Formula & Case & Theory & Result \\
\hline
W adatom on a free-standing 1T-HfSe$_{2}$ monolayer with a nearest-neighbour Se divacancy across the layer, one vacancy in the top and one in the bottom face & at the top of the penetration barrier & r2SCAN+rVV10 & magnitude of z relative to the sheet midplane 1.04 Å; Q$_{B}$(W) -0.51 e; minimum W–Hf distance 2.47 Å; minimum W–Se distance 2.65 Å; ΔE$_{def}$(sheet) 1.36 eV \\
Pt single atom on pristine 1T-phase ZrS$_{2}$ monolayer, free-standing & at the top of the penetration barrier & r2SCAN+rVV10 & magnitude of z relative to the sheet midplane 0.00 Å; Q$_{B}$(Pt) -0.43 e; Hirshfeld spin moment of Pt 0.00 Bohr magnetons; spin moment of the whole cell (N↑ − N↓) 0 Bohr magnetons; minimum Pt–S distance 2.34 Å; minimum Pt–Zr distance 2.51 Å \\